## diamond cubic elemental silicon, $\mathrm{Cd_{i}}$ center, charge +1, spin 1/2, about Td symmetry, nucleus: Si with 4 Si at 2.35 to 2.46 Å and 1 Cd at 2.80 Å, 2.8 Å from the atom with the most spin, mean of 6 alike
DD-PBE0 on HSE06 geometries results
remark: this charge is never the stable one; probably depends on the cell's size; the isotropic part lacks core polarization
²⁹Si Fermi contact term: -18.9 MHz
b(²⁹Si) (A∥ = a + 2b): 0.18 MHz

## beta-trisilicon tetranitride, $\mathrm{Au_{i}}$ center, charge -2, spin 1/2, about Cs symmetry, nucleus: Si with 4 N at 1.78 to 1.89 Å and 1 Si at 2.47 Å, with the most spin, mean of 2 alike
r2SCAN on HSE06 geometries results
remark: this charge is never the stable one; the isotropic part lacks core polarization
²⁹Si Fermi contact term: -214 MHz
b(²⁹Si) (A∥ = a + 2b): -24.0 MHz

## alpha-quartz silicon(IV) oxide (P3$_2$21), $\mathrm{Fe_{Si}}$ center, charge -2, spin 2, about C2 symmetry, nucleus: Si with 4 O at 1.55 to 1.65 Å, 3.14 Å from the atom with the most spin, mean of 2 alike
r2SCAN on HSE06 geometries results
remark: the isotropic part lacks core polarization
²⁹Si Fermi contact term: -4.04 MHz
b(²⁹Si) (A∥ = a + 2b): -0.45 MHz

## 4H-SiC (P63mc), interstitial C next to interstitial F, 4H polytype, charge -2, spin 1/2, about Cs symmetry, nucleus: Si with 5 C at 1.90 to 1.93 Å, 1.93 Å from the atom with the most spin
PBEsol on HSE06 geometries results
remark: the isotropic part lacks core polarization
²⁹Si Fermi contact term: 22.1 MHz
b(²⁹Si) (A∥ = a + 2b): -2.71 MHz